Simulation summary

| Crystal | Functional | Remark | Barrier height from the separately adsorbed reactants [eV] |
|---|---|---|---|
| reaction CH₃C(CH)CC(CH₂)CH₃* + O* → CH₃C(CH)CC(CH)CH₃* + OH* on the Ru(101̄1) surface | RPBE//rev-vdW-DF2 | - | 1.47 |
| Mo(CH₂CHCH₂)* + O* -> Mo* + CH₂CH(CH₂)O* on molybdenum(110) | RPBE//rev-vdW-DF2 | only an estimate, as no saddle converged | 2.03 |
| adsorbate reaction BCl* + H* ⟶ HCl* + B* on the (111) surface of rhodium | r²SCAN+rVV10//rev-vdW-DF2 | the same calculation in rev-vdW-DF2 missed its lab check; the slab's lower magnetic state isn't used | 2.20 |